Calculated properties

WC gives cubic Na4I3F in #221 (remark: doubtful: it includes the strain energy of another functional's geometry) a mixing enthalpy with respect to Fm-3m NaI and Fm-3m NaF of 189.4 meV/atom.
DFT-LDA gives Na2IF in P4/mmm (remark: doubtful: the cell and its end members may not have kept one structure) a mixing enthalpy with respect to Fm-3m NaI and Fm-3m NaF of 365.9 meV/atom.
r²SCAN gives cubic Na4IF3 in #221 (remark: doubtful: it includes the strain energy of another functional's geometry) a mixing enthalpy with respect to Fm-3m NaI and Fm-3m NaF of 396.8 meV/atom.